Computed values

1. PbCdS2 (R-3m): HSE06@PBE calculated band gap 1.35 eV
2. SrPb (Cmcm), (010) surface plane, 6.1 Å film: PBEsol surface energy 0.36 J/m²
3. Y2Ni2BiSb (R3m), (11-20) surface plane, 9.1 Å film: PBE mean distance to the nearest neighbour 2.658 Å, distance between the film's outermost nuclei 7.257 Å, shortest distance between two atoms 2.566 Å
4. ordered Sn0.2Ge0.8Se0.2Te0.8 (Cm), Se_Te^× (site 2 of 4), 30-atom cell, from the pure elements: PBEsol (remark: doubtful: it includes the strain energy of another functional's geometry) formation energy -0.01 eV